Computed values

* amorphous InGaZnO$_4$ quenched at 270 K/ps, O atom (bonded to 1 Ga and 3 Zn; to 1 Ga and 2 Zn without the defect; 2.84 Å from the defect) at interstitial H (charge -1; as a hydroxyl; nearest metals Ga at 2.6 Å, Zn at 2.6 Å, Ga at 2.7 Å, Zn at 2.7 Å and In at 3.0 Å): DFT-r2SCAN (remark: not checked against measurements; a learned potential made the glass; it may ionize in a larger cell; metals trap two of the electrons, and in HSE06 such forms are almost never as stable as charge +1; includes a lasting rearrangement of the glass; without the cell's charged background, about 0.2 eV higher per unit of positive charge; with the core hole its sign may differ) initial-state oxygen 1s core-electron binding energy minus its mean value in the film without defects 0.05 eV, initial-state contribution to the O 1s binding energy shift, referenced to the same atom with no defect present 0.29 eV
* α-cristobalite SiO$_2$(101) with a single-silanol density of 4.9 nm⁻², band of the O-H stretch of OH bonded to Hf and Zr (one mode per cell) at the reacting site after the step Hf-O-H* + ZrCl4 → Hf-O-ZrCl3* + HCl (earlier: HfCl4 binds at O-H and loses Cl as HCl, then H2O replaces the grafted group's Cl with OH, releasing HCl (three times)), cell covering 1.6 square nanometres: rev-vdW-DF2 (remark: not checked against measurements; the product may have lower forms) infrared band strength per cell for out-of-plane polarisation 1.1 km/mol
* baddeleyite-type HfO$_2$, Ag incorporated on the Hf sublattice, overall spin moment 0 μB when the defect charge is +1, 1 μB when it is 0: DD-r2SCAN (remark: one charge is never the lowest (negative U); one vibration describes it poorly; such values missed their lab check) ħω_eff, charge state q = +1, along the +1/0 configuration coordinate 78 meV, Huang–Rhys factor in charge state 0, starting from the geometry of charge state +1 53, ħω_eff, charge state q = 0, along the +1/0 configuration coordinate 28 meV
* the (21-31) twin boundary in hcp Ru: PBEsol + Landauer transport (remark: the same calculation in r2SCAN missed its lab check) area-normalized resistance 0.767 fΩ m², mean electron reflectivity 53.6 %, ballistic Landauer conductance per unit area 0.6991 ×10¹⁵ S/m²